ZnInGaO4 in R3m, vacant O lattice site, ordered cell, site: O, coordination: 1 Ga + 3 Zn, charge: 0, defect conc.: 1E+20 cm-3 / HSE06 (partly with r2SCAN force constants) + T-matrix and Boltzmann transport (remark: the same calculation in r2SCAN missed its lab check; the real, disordered material conducts heat much less well; a lower structure may have been missed; this charge state may not be the stable one) / mean phonon-defect scattering rate (0.5 THz) 0.032 ns⁻¹ / mean phonon-defect scattering rate (1 THz) 0.57 ns⁻¹ / mean phonon-defect scattering rate (1.5 THz) 3.7 ns⁻¹ / mean phonon-defect scattering rate (2 THz) 31 ns⁻¹
InAs, lead dopant on an indium site, 1E20 defects/cc, defect charge +1, free-carrier scattering off / PBEsol (partly with r2SCAN force constants) + T-matrix and Boltzmann transport (remark: the same calculation in r2SCAN missed its lab check on dopants that give free carriers; the defect's scattering is probably a little low; the host's gap nearly or wholly closes in this functional) / mean phonon-defect scattering rate (0.5 THz) 0.058 ns⁻¹ / mean phonon-defect scattering rate (1 THz) 2.9 ns⁻¹ / mean phonon-defect scattering rate (1.5 THz) 29 ns⁻¹ / mean phonon-defect scattering rate (2 THz) 14 ns⁻¹
C in Fd-3m, substitutional tellurium atom, charge state +1, 1 unpaired electron, free-carrier scattering neglected, defect concentration 1 × 10²⁰ cm⁻³ / PBEsol (partly with r2SCAN force constants) + T-matrix and Boltzmann transport (remark: the same calculation in r2SCAN missed its lab check on dopants that give free carriers; leaves out scattering by the defect's spin or reorientation; from a small supercell, whose images affect the defect strongly) / mean phonon-defect scattering rate (4 THz) 300 ns⁻¹ / mean phonon-defect scattering rate (6 THz) 390 ns⁻¹ / mean phonon-defect scattering rate (8 THz) 120 ns⁻¹ / mean phonon-defect scattering rate (12 THz) 120 ns⁻¹ / mean phonon-defect scattering rate (16 THz) 160 ns⁻¹ / mean phonon-defect scattering rate (24 THz) 140 ns⁻¹
β-Ga2O3 in C2/m, cadmium dopant on a gallium site, q = -1 defects on Ga(oct) sites at 1E20/cm³, excl. free-carrier scattering / r2SCAN + T-matrix and Boltzmann transport (remark: this method missed its lab check on dopants that give free carriers; the defect's scattering is probably a little low) / mean phonon-defect scattering rate (1.5 THz) 2.1 ns⁻¹ / mean phonon-defect scattering rate (2 THz) 18 ns⁻¹ / mean phonon-defect scattering rate (3 THz) 70 ns⁻¹ / mean phonon-defect scattering rate (4 THz) 74 ns⁻¹ / mean phonon-defect scattering rate (6 THz) 63 ns⁻¹